Calculated properties

| crystal | space group | method | largest atom-resolved magnetic moment [Bohr magnetons] | magnetization [T] | magnitude of the spin polarization at the Fermi level [%] | E(lowest non-FM order) − E(FM) [meV per magnetic atom] |
|---|---|---|---|---|---|---|
| lanthanum silicide (LaSi) | #141 | r2SCAN+rVV10 | 0.20 | 0.00 | 0.00 | -18 |